DFT results

Task: estimate the HSE06 hybrid DFT result for the V_N-Ga_Al associate in wurtzite AlN in P6₃mc (global-minimum configuration found for each charge state) (remark: its two charges lie on unlike sites or axes; not checked against measurements).
Answer: (0/-1) charge transition level above the VBM at -1.5% hydrostatic volume change 4.520 eV, (0/-1) charge transition level above the VBM at +1.5% hydrostatic volume change 4.465 eV, (0/-1) charge transition level above the VBM at -2% biaxial strain in the (001) plane 4.490 eV, (0/-1) charge transition level above the VBM at +2% biaxial strain in the (001) plane 4.405 eV, defect level E(0/-1) − Ev in the most stable orientation, uniaxially stressed along [100] to -1% strain 4.501 eV and defect level E(0/-1) − Ev in the most stable orientation, uniaxially stressed along [100] to +1% strain 4.493 eV

Q: What does HSE06 hybrid DFT give for the F_O-C_O associate in baddeleyite-type HfO₂ (global-minimum configuration found for each charge state) (remark: the pair may not be bound; the supercell may bias an open shell's anisotropy; not checked against measurements)?
A: The (+4/+2) charge transition level above the VBM at -1.5% hydrostatic volume change is 2.611 eV, the (+4/+2) charge transition level above the VBM at +1.5% hydrostatic volume change is 2.601 eV, the (+4/+2) charge transition level above the VBM at -2% biaxial strain in the (001) plane is 2.659 eV, the (+4/+2) charge transition level above the VBM at +2% biaxial strain in the (001) plane is 2.612 eV, the defect level E(+4/+2) − Ev, uniaxially stressed along [100] to -1% strain is 2.622 eV and the defect level E(+4/+2) − Ev, uniaxially stressed along [100] to +1% strain is 2.568 eV.

Q: What does HSE06 hybrid DFT give for the Hᵢ-V_Al associate in sapphire (Al₂O₃) (global-minimum configuration found for each charge state) (remark: the supercell may bias an open shell's anisotropy; not checked against measurements)?
A: The (-1/-2) charge transition level above the VBM at -1.5% hydrostatic volume change is 1.774 eV, the (-1/-2) charge transition level above the VBM at +1.5% hydrostatic volume change is 1.743 eV, the (-1/-2) charge transition level above the VBM at -2% biaxial strain in the (001) plane is 1.748 eV, the (-1/-2) charge transition level above the VBM at +2% biaxial strain in the (001) plane is 1.568 eV, the defect level E(-1/-2) − Ev in the most stable orientation, uniaxially stressed along [100] to -1% strain is 1.742 eV and the defect level E(-1/-2) − Ev in the most stable orientation, uniaxially stressed along [100] to +1% strain is 1.714 eV.

Task: estimate the HSE06 hybrid DFT result for interstitial O in wurtzite GaN in P63mc (in its lowest form at each charge) (remark: not checked against measurements).
Answer: (0/-2) charge transition level above the VBM at -1.5% hydrostatic volume change 2.826 eV, (0/-2) charge transition level above the VBM at +1.5% hydrostatic volume change 2.819 eV, (0/-2) charge transition level above the VBM at -2% biaxial strain in the (001) plane 2.864 eV, (0/-2) charge transition level above the VBM at +2% biaxial strain in the (001) plane 2.759 eV, defect level E(0/-2) − Ev in the most stable orientation, uniaxially stressed along [100] to -1% strain 2.808 eV and defect level E(0/-2) − Ev in the most stable orientation, uniaxially stressed along [100] to +1% strain 2.799 eV